Compound, Space group, Case, Functional, Remark, Result
C30H20, P-1, -, DFT (LDA), doubtful, electron effective mass m* 5.40 m_0
In₃Ga₃PSb₅, "Pmm2, orthorhombic", -, PET-OMAD-S (machine-learned potential), -, formation energy per atom 0.03 eV atom⁻¹
LuHfNi₂Ga₄, "Amm2, orthorhombic", -, AM05, -, "near-Fermi-level density of states (DOS, window half-width ≈ 0.2 eV) 0.241 states/eV per atom"
Nb4WMo3, I4/mmm, I4/mmm order with 42% unlike pairs, DFT (r2SCAN), -, volumetric mass density 10.47 g/cm3; ⟨dNN⟩ 2.785 Å; unit cell dimension a 4.554 Å; cell parameter along the c axis 25.80 Å
Zr₄Ir₄Si₃Ge, "Pm, monoclinic", -, hybrid DFT (HSE06), -, volume per atom 16.1 Å³ per atom
CuAlTe₂, "P4₂/m, tetragonal", -, hybrid DFT (HSE06), -, formation energy per atom -0.40 eV atom⁻¹
NaLiV2S4, P-3m1, -, rVV10, -, formation energy per atom -1.22 eV atom⁻¹
VPt₄Si₅, "P3m1, trigonal", -, HSE12s+SOC, -, "near-Fermi-level density of states (DOS, window half-width ≈ 0.2 eV) 0.282 states/eV per atom"
ZrAl3-type Pd₃In, "I4/mmm, tetragonal", +1% uniaxial strain along [001], DFT (PBEsol), -, total energy per atom referenced to zero strain 0.302 meV atom⁻¹; longitudinal stress in uniaxial tension (+) or compression (−) 0.681 GPa
Li₂CdSTe, "P3m1, trigonal", +4.5% biaxial strain in the (0001) plane, DFT (r2SCAN), -, electron effective mass m* 0.17 m_0
MnZn₃Te₂Se₂, "Cmm2, orthorhombic", -, DFT (PBEsol), not the ground state, directional harmonic mean hole mass ⟨1/mh*⟩⁻¹ 0.279 m_0; modulus of rigidity (Hill average) 20.63 GPa; polycrystalline Young's modulus (Hill) 50.79 GPa; largest on-site spin moment 4.036 Bohr magnetons; Voigt-Reuss-Hill Poisson ratio ν_VRH 0.231; longitudinal wave speed cL in a polycrystal 3.256 km/s
Li₂CdSiS₂Se₂, "Cc, monoclinic", +1.5% biaxial strain in the (001) plane, HSE12, -, "calculated direct gap Eg,dir 3.235 eV"
Cs₂InBr₅, "P4/mmm, tetragonal", -, DFT (r2SCAN), -, formation energy per atom -1.70 eV atom⁻¹
NiTiO₃, "R3̄, rhombohedral", -, rigid-ion Morse (force field), -, energy relative to the R32 ordering with 88% unlike pairs 68.22 meV atom⁻¹
K₂PbF₂I₄, "I4/mmm, tetragonal", -, DFT (r2SCAN), -, formation energy per atom -1.50 eV atom⁻¹
MoFeIr₂, "P4/mmm, tetragonal", +2.4% uniaxial strain along [001], DFT (r2SCAN), -, calculated band-gap energy 0.00 eV